{"formula": "La2SnBr2", "sg": "R-3m", "case": "+2% biaxial strain in the (0001) plane", "xc": "HSE06+D3", "calculated bandgap energy [eV]": 0.69}